Q: What does r2SCAN+D3(BJ)-ATM give for Hg4MgSeTe4 in R3m?
A: The mean atomic volume is 33 Å³/atom.

Task: estimate the SevenNet-l3i5 (machine-learned potential) result for Ta₈Co₃Si in #89.
Answer: enthalpy of formation -0.3 eV per atom

Q: What does PBEsol give for BaZnCd in C2/m (on the lattice of BaZnIn)?
A: The mean density of states in a window of roughly ±0.2 eV centred on EF is 0.643 states/eV per atom, the polarization-averaged intraband plasma energy is 3.073 eV and the mean ρ0 × λ over crystal directions is 25.94 10⁻¹⁶ Ω m².

Q: What does PBEsol give for CaLaNi2As2 in P-3m1?
A: The ab-plane ρ × λ is 16.59 10⁻¹⁶ Ω m², the c-axis resistivity scaling figure of merit (ρ0λ) is 806.8 10⁻¹⁶ Ω m², the ν (Hill average) is 0.290, the aggregate compressional wave velocity VP is 4.840 km/s, the transverse acoustic velocity vT in polycrystalline form is 2.632 km/s and the Debye temperature from elastic constants is 325.7 K.